First-principles data

| Crystal | Symmetry | System | Method | Volume per atom [Å^3/atom] |
|---|---|---|---|---|
| ZnNiC4N4 | No. 132 | under an applied pressure of 6 GPa | PBEsol | 14 |